DFT results

chalcopyrite BeSnAs2, bands: hse06, direction: fastest, kelvin: 600, field: 100, length: 50, height: 1.0 | ensemble Monte Carlo (on r2SCAN's valleys corrected by HSE06, with an input set by hand) (remark: with an input chosen by hand, with couplings borrowed from higher states) | electron mobility along the field by Monte Carlo at 600 K: 170 cm²/(V s)
CaBe2P2 in P-3m1, #164 | ensemble Monte Carlo (on r2SCAN's valleys corrected by HSE06) | electron mobility along the field by Monte Carlo at 600 K: 62 cm²/(V s) | mean energy of electrons at 100 kV/cm and 600 K: 0.095 eV | mean velocity of electrons over their first 50 nm at 100 kV/cm and 600 K: 0.55 10⁷ cm/s | drift velocity of electrons at 100 kV/cm and 600 K: 0.56 10⁷ cm/s